Computed values

At the r²SCAN level, LaMg₃Pd₂ (#191) shows a mass density of 5.52 g/cc, a decomposition energy (negative if stable) of 50 meV atom⁻¹, a cohesive energy Ec of 3.43 eV per atom and a N(EF) of 0.50 per eV per atom.

At the HSE06 level, O₈SnSr₆ (#225) shows a mean atomic volume of 17.3 Å3/atom.

According to HSE06, Nd2BeO4 (Pna21) (remark: 4f levels left out) has a calculated direct band gap of 5.04 eV.

At the r²SCAN level, GeLi₃Sb₃Te₇ (#146) shows a mass density of 5.52 g/cc, a decomposition energy (negative if stable) of 25 meV atom⁻¹ and a cohesive energy Ec of 2.73 eV per atom.